DFT results

At the r2SCAN on HSE06 geometries level, a complex of a substitutional La impurity at the Hf site and a substitutional Zr impurity at the Hf site in baddeleyite-type HfO2 (charge +2, spin 3/2, about C1 symmetry, nucleus: O with 1 Zr at 2.10 Å, 2 Hf at 2.10 to 2.24 Å and 1 O at 2.31 Å, 8.02 Å from the atom with the most spin) shows an electric quadrupole interaction constant eQV_zz/h of O-17 of -6.35 MHz and a ∫(ρ↑ − ρ↓) dV over the atom's Voronoi cell of 0.403 electrons.
At the r2SCAN on HSE06 geometries level, a complex of a substitutional Y impurity at the Al site and a substitutional Zr impurity at the Al site in α-Al2O3 in #167 (charge 0, spin 1/2, about C3 symmetry, nucleus: O with 3 Al at 1.83 to 1.98 Å and 1 Zr at 2.05 Å, 2.05 Å from the atom with the most spin, mean of 3 alike) (remark: the sign means little, as η is near 1) shows an electric quadrupole interaction constant eQV_zz/h of O-17 of 2.61 MHz.